r2SCAN meta-GGA run on Cs2In2(Te4O10)(TeO3)2 (P-1, no. 2) finished: cohesive energy = 3.90 eV per atom